DFT results

According to HSE, neutral interstitial platinum (Pt_i) in Pt2La2Ca (#127) (30 atoms per supercell) has a D(E) averaged from about 0.4 eV below to about 0.4 eV above EF of 0.603 states/eV per atom.
At the r²SCAN level, the Al6Ga2Co(001) surface (#71) (12.4 Å thick) shows a γ_surf of 0.98 J m⁻².